Calculated properties

Ru segregated to the Σ3(110) twist grain boundary of bcc Mo, optimal segregation site, A = 0.84 nm² per solute atom | r2SCAN | distance between the ruthenium solute and its closest molybdenum neighbor: 2.68 angstrom | Bader charge on the Ru solute atom: -0.85 e | Ru solute Voronoi volume: 15.7 Å^3